| Formula | Symmetry | Case | Functional | Surface energy per unit area [J/m^2] |
|---|---|---|---|---|
| CoPt2Sn3 | P63/mmc | (10-11) surface | r2SCAN meta-GGA | 1.23 |